Within r2SCAN+rVV10, a surface Cu atom (bonded to 2 O, and to Si of the adsorbate; 0.3 Å below the adsorbate-free surface's top heavy atom) beside reacted Si2H6 (split into SiH3 (on Cu and O) and SiH3 (on Cu)) on Cu2O(111) (clean surface) (0.81 nm⁻² coverage) (remark: another termination may be more stable; the surface is metastable, as it has a lower form; includes a rearrangement of the slab; other products may be lower) is found to have a smallest bonded Cu–O distance of 1.94 Å, a length of the longest copper–oxygen bond of 2.05 Å and a length of the Cu-Si bond to the adsorbed species of 2.40 Å.